Calculated properties

Calculations on CsErO$_{2}$ (space group No. 166) with r2SCAN-L yield a magnetization M of 0.75 Bohr magnetons per atom.

Calculations on Hf2ZrMoSe8 (space group C2/m) with HSE06 (remark: doubtful: a missing or small moment may come from starting with too little spin, or none) yield a magnetization M of 0.00 Bohr magnetons per atom.

Calculations on CsTmS2 (space group R-3m) (-1% biaxial strain in the (0001) plane) with r2SCAN yield a magnetization M of 0.50 Bohr magnetons per atom.

Calculations on Ti$_{2}$Ir$_{2}$CoCuAl$_{2}$ (space group No. 115) (up-up-down spin configuration) with WC yield a magnetization M of 0.05 Bohr magnetons per atom.

Calculations on Co$_{4}$RuNi (space group No. 187) with LDA yield a magnetization M of 1.00 Bohr magnetons per atom.

With r2SCAN, we obtain for CrRh$_{3}$ (space group No. 221) (parallel spins) a magnetization M of 0.40 Bohr magnetons per atom.

Calculations on Fe2Ni9Si (space group P4/mmm) with rVV10 yield a magnetization M of 0.84 Bohr magnetons per atom.

With r2SCAN+rVV10, we obtain for Mn4GeTe5 (space group R-3m) (remark: not the ground state) a magnetization M of 2.00 Bohr magnetons per atom.